Computed values

When Va_Se^{×} (site 4 of 5) in triclinic Zr2TaSe5Te (P1) (36-atom cell, from the pure elements) is calculated with r²SCAN+D3(BJ), the E_form is 3.11 eV.

When Ga_P^{×} (site 3 of 3) in orthorhombic Ga3P2As (C222) (24-atom cell, from the pure elements) is calculated with PBEsol (remark: doubtful), the E_form is 2.02 eV.

When Cu_Ga^{×} in rhombohedral Sc4Pd2CuGa (R-3m) (32-atom cell, from the pure elements) is calculated with LDA (remark: doubtful: it includes the strain energy of another functional's geometry), the E_form is 1.07 eV.

We ran OFR2 on Va_Mg^{×} in tetragonal Mg2RuPt9 (P4/mmm) (24-atom cell, from the pure elements) (remark: doubtful: it includes the strain energy of another functional's geometry) and found that its E_form is 3.26 eV.

When a neutral Cu vacancy (next to 2 P and 2 Si) in Ca2Cu4Si3P (P4mm) (30-atom cell, from the pure elements) is calculated with WC (remark: doubtful: it includes the strain energy of another functional's geometry), the E_form is 1.13 eV.

We ran HSE06 on a neutral O interstitial in Ca4CuGa (I422) (24-atom cell, from the pure elements) (remark: doubtful: it includes the strain energy of another functional's geometry) and found that its E_form is -5.04 eV.

When Va_Mg^{×} (site 1 of 2) in tetragonal Mg4Pt5Cu (P4/mmm) (40-atom cell, from the pure elements) is calculated with PET-OMAD-S (machine-learned potential), the E_form is 2.78 eV.

When a neutral Pt vacancy (6-fold site) in BaLaPt8B2 (P6/mmm) (36-atom cell, from the pure elements) is calculated with r²SCAN+SOC (remark: doubtful: it includes the strain energy of another functional's geometry), the E_form is 0.46 eV.

We ran PBEsol+D3(BJ) on Va_Ga^{×} in triclinic InGaAl3P5 (P1) (40-atom cell, from the pure elements) (remark: doubtful: it includes the strain energy of another functional's geometry) and found that its E_form is 4.68 eV.

We ran r²SCAN on Al_i^{×} in monoclinic Ga2Al3BAs6 (Cm) (72-atom cell, from the pure elements) and found that its E_form is 1.74 eV.

When Va_Al^{×} (site 1 of 3) in tetragonal ScAlN2 (P4mm) (48-atom cell, from the pure elements) is calculated with r²SCAN, the E_form is 7.15 eV.

When Bi_Ti^{×} (site 2 of 2) in hexagonal Ti4GeC2Bi (P-6m2) (32-atom cell, from the pure elements) is calculated with vdW-DF3-opt2, the E_form is 5.74 eV.

We ran TM on N_i^{×} in orthorhombic Ti4N (Cmmm) (30-atom cell, Ti-rich) (remark: doubtful: it includes the strain energy of another functional's geometry) and found that its E_form is -0.21 eV.

When Ru_Fe^{×} in monoclinic RuFeP4 (P2/m) (24-atom cell, from the pure elements) is calculated with LDA (remark: doubtful: it includes the strain energy of another functional's geometry), the E_form is -0.05 eV.

We ran HSE06 on a neutral As-on-In antisite (site 2 of 6) in In3AlN2As2 (Pm) (32-atom cell, from the pure elements) (remark: doubtful: it includes the strain energy of another functional's geometry) and found that its E_form is 0.87 eV.

When Va_O^{×} (site 2 of 4) in orthorhombic Hf2TiSiO8 (Cmm2) (24-atom cell, from the pure elements) is calculated with MACE-MPA-0 (machine-learned potential) (remark: doubtful), the E_form is 4.95 eV.